First-principles data

[RPBE ΔSCF on r²SCAN+rVV10 geometries] bare Ru(0001), surface Ru atom (bonded to 9 Ru, and to 2 C and Ru of the adsorbate; level with the adsorbate-free surface's top heavy atom) beside the adsorbed product of the step Ru(dmbd)(CO)3 → Ru(dmbd)(CO)2* + CO* (dmbd = 2,3-dimethylbutadiene), coverage 0.99 per nm² (remark: its lab check passed, but had no case like this; the product may have lower forms): Ru 3d5/2 core-level binding energy relative to E_F (calibrated against one experimental peak) = 279.82 eV, ΔBE(Ru 3d5/2) vs. the substrate peak = -0.18 eV